Simulation summary

Compound, Symmetry, Case, Method, Remark, Result
SiI2CH3* dissociation to SiICH3* and I* on C54-phase TiSi2(131) with mixed Si/Ti termination (indexed with a < b < c), -, -, harmonic transition-state theory on optB88-vdW//rev-vdW-DF2, the same calculation in rev-vdW-DF2 missed its lab check on barriers, "log10 of the forward rate constant in s⁻¹ at 200 °C 12.6; log10 of the forward rate constant in s⁻¹ at 300 °C 12.6; log10 of the forward rate constant in s⁻¹ at 400 °C 12.6; log10 of the site-normalized backward rate constant in s⁻¹ at unit coverages, 300 °C 9.9"
OH-terminated amorphous SiO2 (4.1 OH nm⁻²), -, "band of the Si-O stretch of OH bonded to Si (mixed with the Si-O stretch of O bonded to Hf and Si; one mode per cell) at the reacting site before the step (O)2Hf(NEtMe)2* + H2O → (O)2Hf(NEtMe)(OH)* + HNEtMe (earlier: Hf(NEtMe)4 binds at O-H and loses NEtMe as HNEtMe, then the grafted group loses NEtMe as HNEtMe to another O-H), 1.5 nm² cell", PBEsol, "one small patch, and a learned potential made the glass", mean bond distance of the stretching bonds 1.609 angstrom
wurtzite GaN, "P63mc, #186", "P–Mn complex (P_N–Mn_Ga), charge +2, C3v symmetry, local vibrational mode: the highest of 2, mainly a stretch of Mn-P, in a phonon gap", r²SCAN, "its lab check passed, but had no case like this", mode frequency (harmonic) 461 cm-1
"hydroxylated α-Al2O3(0001), with 15.3 bridging OH per nm²", -, "band of the O-H stretch of weakly hydrogen-bonded OH bonded to two Al (the higher in wavenumber of 2 such; one mode per cell) at the reacting site after the step O-SiMe3* + Al2Me6 → O-Al2Me5* + SiMe4 (earlier: SiMe3(NMe2) binds at O-H and loses NMe2 as HNMe2), 1.4 nm² cell", PBEsol, such values missed their lab check in r2SCAN+rVV10; the product may have lower forms, harmonic normal-mode frequency 3732 cm-1
the reaction CH2CHCH2* → CH2CHCH* + H* on Ni/Si-terminated NiSi(010) (axes b < a < c), -, -, harmonic transition-state theory on optB88-vdW//rev-vdW-DF2, the same calculation in rev-vdW-DF2 missed its lab check on barriers, "log10 of the forward rate constant in s⁻¹ at 200 °C 5.9; log10 of the forward rate constant in s⁻¹ at 300 °C 7.2; log10 of the forward rate constant in s⁻¹ at 400 °C 8.0; log10 of the site-normalized backward rate constant in s⁻¹ at unit coverages, 300 °C 7.2"
monoclinic HfO2, "P21/c, #14", "Ta–Ca complex (Ta_Hf–Ca_Hf), charge 0, spin 1/2, about C1 symmetry, nucleus: Hf with 7 O at 2.03 to 2.23 Å, 3.2 Å from the atom with the most spin", PBEsol on HSE06 geometries, this charge is never the stable one; the isotropic part lacks core polarization, ¹⁷⁷Hf Fermi contact hyperfine interaction -6.38 MHz; ¹⁷⁷Hf dipolar HFC A_dip (A∥ = A_iso + 2A_dip) -0.22 MHz
Os, "P63/mmc, #194", "vacancy-assisted Re migration, on Os's site, paired with a vacancy of Os", r²SCAN, not checked against measurements, migration barrier within the (001) plane 3.24 eV; upper bound on the migration barrier for three-dimensional diffusion 3.37 eV; energy of the highest solute–vacancy exchange transition state above the lowest-energy solute–vacancy pair 3.11 eV; solute–vacancy binding energy (positive = attractive) -0.02 eV
"AlEt3 adsorbed on Ge(100)-(2×1), with one OH and one H on each dimer, and every OH on the same side of the row", -, "coverage 0.78 per nm², intact", rev-vdW-DF2//r2SCAN+rVV10, "not checked against measurements; counts from the monomer, though the vapour can be largely dimers; at best metastable, as a reacted form is lower in r2SCAN+rVV10", "adsorption energy, negative when adsorption is favourable -1.48 eV"
reactant complex of the gas-phase abstraction Ru(Me-amd)2(CO)2 + CH3 → Ru(CH3NC(CH2)NCH3)(Me-amd)(CO)2 + CH4, -, "doublet; Me-amd: N,N'-dimethylacetamidinate", PBE0-D3(BJ)//ωB97X-D3(BJ), not checked against measurements, "H(298 K) − ΣH(free reactants, 298 K) -5.5 kJ mol⁻¹"
Pt segregated at the Σ7 (21-30)[0001] symmetric tilt grain boundary in hcp Ru, -, one solute atom per 0.61 nm², r²SCAN, only its sign was checked against measurements; the host has moments that may be an artifact, "ΔW_sep per solute atom (Rice-Wang), solute at the most stable site of either fracture surface, negative for embrittlement -0.41 eV; segregation-induced change in ideal work of fracture per unit area, solute at its most stable site on either fracture surface -0.11 J/m²"
amorphous In-Zn-O with In:Zn = 2:1, -, "In atom (bonded to 6 O at 2.07 to 2.35 Å), defect-free, quenched sample 6", LAK on r2SCAN geometries, "such values missed their lab check, which had only other elements; a learned potential made the glass", ¹¹⁵In quadrupolar coupling constant C_Q -191 MHz
reaction N2H4* → 2 NH2* on Rh(111) precovered with 1.9 (EtCp) per nm², -, 1.57 nm² cell, rev-vdW-DF2, this method missed its lab check on clean surfaces' barriers; the clean surface's cell may differ in width, "ΔΔE_TS (covered − clean, each vs. gas phase) 0.48 eV"
pristine Ni(111), -, "surface Ni atom (bonded to 9 Ni, and to 2 C and Mo of the adsorbate; 0.1 Å above the adsorbate-free surface's top heavy atom) beside reacted Mo(CO)6 (split into C5MoO5 (on Ni) and CO (on Ni)), coverage 1.20 per nm²", PBEsol ΔSCF on r2SCAN+rVV10 geometries, "its lab check passed, but had no case like this; its calibration, in a metal, may not carry over; other products may be lower; about the mean of a spin-split line", "E_B(Ni 2p3/2) (E_F = 0, calibrated to one experimental line) 852.18 eV"
amorphous InGaZnO_x (In/Ga/Zn molar ratio 2/1/3), -, "Ga atom (neighbours O at 1.81, 1.83, 1.88 and 1.98 Å; nearest metal In at 2.99 Å; 2.44 Å from the defect) at interstitial H (charge +1; as a hydroxyl; nearest metals Ga at 2.4 Å, Zn at 2.6 Å, Zn at 2.7 Å, In at 2.7 Å and Ga at 3.0 Å)", r²SCAN, "not checked against measurements; a learned potential made the glass; without the cell's charged background, about 0.2 eV higher per unit of positive charge; with the core hole its sign may differ", initial-state chemical shift of the Ga 1s binding energy from its mean in the defect-free film 0.21 eV; initial-state gallium 1s core-electron binding energy minus that of the same atom without the defect 0.32 eV
wurtzite Al0.86Sc0.14N(0001) capacitor with Mo-terminated MoN(0001) electrodes under short-circuit boundary conditions, -, "8 cation planes thick, ordered alloy with zigzag chains of the rarer cation, NiAs-type MoN strained to fit the film, abrupt single-domain model, at the interface that the polarization points toward", r2SCAN+rVV10, not checked against measurements, "film–electrode spacing, measured from the outermost cations to the first electrode plane 2.59 angstrom; Δz_buckling (first electrode layer) 0.29 angstrom; Bader charge per unit area of the electrode half nearer the interface -3.57 e/nm²; mean Bader charge on the outermost nitrogen atoms of the film -2.31 e; maximum height of the film's N atoms above its outermost cation plane -0.43 angstrom"
the reaction N2O* → N2* + O* on Ir(111) precovered with 2.5 Me-amd per nm², -, "1.61 nm² cell, Me-amd: N,N'-dimethylacetamidinate", optB88-vdW//rev-vdW-DF2, the same calculation in rev-vdW-DF2 missed its lab check on clean surfaces' barriers, reaction barrier measured from the adsorbed reactant 0.02 eV; reverse E_a relative to isolated adsorbed products 1.91 eV; transition-state energy relative to the gas-phase reactant -1.11 eV
Cl occupying the oxygen site in amorphous 1:1:2 In-Ga-Zn oxide, -, "at an O site originally bonded to Zn at 1.93 Å, Zn at 2.01 Å, In at 2.08 Å, Zn at 2.11 Å, Fermi level at the conduction band minimum, against ½Cl2 and ½O2", HSE06, a learned potential made the glass; not checked against measurements; one site in one model; includes a lasting rearrangement of the glass, ΔE_f (charge +1) 1.14 eV
La at the Σ5 (310)[001] symmetric tilt grain boundary in bcc Mo, -, "substituting on the most open Mo site, one solute atom per 0.78 nm²", r²SCAN, this method missed its lab check, E_seg vs. substitutional solute in bulk Mo (E_seg < 0: segregation favored) -1.72 eV
β-Si3N4(0001) with 6.0 NH2 and 6.0 NH per nm², -, "etch step (*N)2(*NH)Si(OCH3) + HCl(g) → (*N)2(*NH)SiCl + CH3OH(g) (HCl replacing OCH3), 1.50 nm² cell", transition-state theory on rev-vdW-DF2//r2SCAN+rVV10, r2SCAN+rVV10 missed its lab check on barriers; a higher saddle may lie on the way; a proton is already shared or passed in the adsorbed state; the saddle may be that of another motion, log10 of the rate constant in s⁻¹ for reaction from the adsorbed state at 25 °C -22.6; log10 of the rate constant in s⁻¹ for reaction from the adsorbed state at 250 °C -7.0; log10 of the rate constant in s⁻¹ for reaction from the adsorbed state at 600 °C 1.3
MoI4(a) → MoI3(a) + I(a) on Si-terminated t-MoSi2(112) predosed to a coverage of 19.4 Mo atoms/nm², -, 1.24 nm² cell, rev-vdW-DF2, "this method missed its lab check on clean surfaces' barriers; the surface itself rearranges; the layer rearranges into a lower form than its reference; an adsorbed state may be short-lived; it may split as it lands; the barrier may be too high, as the path starts above the reactants' lowest state; only an estimate, as no saddle converged; further bonds break past the saddle", reaction barrier measured from the adsorbed reactant 0.48 eV
WSi2, "I4/mmm, #139", "vanadium substitutional on W, rich limits set by the pure elements or spontaneous vacancies, ignoring other compounds", optB86b-vdW on r2SCAN geometries, not checked against measurements; may not be converged with the cell's size, "defect formation energy of dissolved V, W-rich chemical potentials, bulk V reference -0.47 eV; defect formation energy of dissolved V, Si-rich chemical potentials, bulk V reference -1.39 eV"
diamond cubic Si, -, "Te–S complex (Te_Si–S_Si), charge +1, nearly C3v symmetry, atom: the defect's S, with 3 Si as neighbours", PBEsol at r2SCAN's lattice, -, "highest local vibrational mode (LVM) frequency with only this atom allowed to move (64-site supercell, single-k-point sampling) 290 cm-1"
acid hydrolysis of the Si–O bond in the SiO2 cluster model SiF3-OSiH3 by aqueous H3O⁺, -, "6 further explicit waters, etchant at 1 mol/L, associative path", ωB97M-V/C-PCM//B3LYP-D4, "this method missed its lab check; rough, as its top isn't a saddle; probably too high, as the hydronium must stay beside the bond", "free energy of activation ΔG_act (25 °C, max. rise from reactants or any prior minimum) 55.8 kJ mol⁻¹; log10 k (Eyring, per bond, k in s⁻¹, 25 °C, 1 M etchant) 3.0"
GaEt3 adsorbed on bare rutile SnO2(110), -, "coverage 0.78 per nm², intact", rev-vdW-DF2//r2SCAN+rVV10, "not checked against measurements; its spin isn't that in which it was relaxed; partly dissociated, with a bond stretched by over 18%; the gap nearly closes, so it's sensitive to the cell and method; depends on the slab's thickness; at best metastable, as a reacted form is lower in r2SCAN+rVV10", "adsorption energy, negative when adsorption is favourable -1.68 eV"
amorphous Ga-Zn-O with Ga:Zn = 1:5, -, "Zn atom (bonded to 4 O; 3.98 Å from the defect) at an O vacancy holding two H (charge 0; as two H on metals; the missing O was bonded to 1 Ga and 3 Zn; nearest metals Zn at 1.6 Å, Ga at 2.0 Å, Zn at 2.2 Å, Zn at 2.3 Å and Ga at 3.3 Å)", HSE06 on r2SCAN geometries, such values missed their lab check; a learned potential made the glass, ⁶⁷Zn NQCC (C_Q) 27.4 MHz
amorphous In-Ga-O with In:Ga = 1:5, -, "Ga atom (bonded to 4 O; 3.67 Å from the defect) at an O vacancy (charge +2; the missing O was bonded to 1 In and 2 Ga; nearest metals Ga at 2.1 Å, In at 2.3 Å, Ga at 3.1 Å, Ga at 3.5 Å and In at 3.6 Å)", HSE06 on r2SCAN geometries, such values missed their lab check; a learned potential made the glass, ⁷¹Ga QCC (C_Q) 13.5 MHz
Al(CH3)2 adsorbed on Al/Sc-terminated Al3Sc(111) precovered with 3.0 (Cp) per nm², -, 2.03 nm² cell, rev-vdW-DF2, this method missed its lab check on clean surfaces; the surface itself rearranges; may include a further rebuilding of the surface; the clean surface's cell may differ in width, ΔE_ads relative to the clean surface (positive = weaker adsorption) 0.28 eV
C_O with added H near the a-HfO2/a-InGaZnO4 interface, -, 0.9 Å into the amorphous InGaZnO4 from interface 1, r²SCAN, one site in one model; includes a wider rearrangement of the stack; an unsure charge correction; not checked against measurements, "energy released on binding a free H atom, with the defect in charge state +4 both before and after 2.18 eV; energy released on binding a free H atom, with the defect in charge state +3 both before and after 4.07 eV; binding energy of H relative to a free H atom (positive if bound), Fermi level at the CBM of amorphous InGaZnO4 3.15 eV"
3C-SiC (space group F-43m) doped with 1.5×10²¹ cm⁻³ O occupying 3.12% of the Si sites, -, "periodic array of neutral dopants, at the undoped r2SCAN lattice, site symmetry mm2, no spin-orbit coupling", LAK on r2SCAN geometries, not checked against measurements, calculated centroid of the lowest majority-spin in-gap impurity band above the VBM 0.15 eV; calculated bottom of the lowest in-gap impurity band (majority spin) above the VBM -0.04 eV; calculated lowest majority-spin in-gap IB top above the VBM 0.26 eV; occupied fraction of the lowest majority-spin defect band in the energy gap 100 %; O weight of the lowest majority-spin impurity band in the band gap 16 %; O neighbor projection of the lowest majority-spin in-gap impurity band 42 %
zincblende ZnS(110) surface with one H2S adsorbed per surface Zn atom and 1/3 of the molecules dissociated to SH + H, -, "band of the wag of SH2 bonded to Zn (mixed with the rock of SH2 bonded to Zn; the lower in wavenumber of 2 such; one mode per cell) at the reacting site after the step S-H* + HfCl4 → S-HfCl3* + HCl, 1.2 nm² cell", rev-vdW-DF2, the product may have lower forms, harmonic normal-mode frequency 456 cm-1
Ru-site Hf in amorphous Ru50Zr50, -, mean over sites, PBEsol on r2SCAN geometries, not checked against measurements; a learned potential made the glass, substitutional formation energy referenced to bulk Hf and bulk Ru 0.66 eV